Simulation summary

Compound & Symmetry & Case & Method & ΔE$_{sub}$ [eV] \\
\hline
Au$_{2}$In$_{3}$Pd$_{3}$ & P6$_{3}$/mcm & Ag atom occupying an Au lattice site ($\mathrm{Ag_{Au}}$), 1 in 8 & r²SCAN & 0.05 \\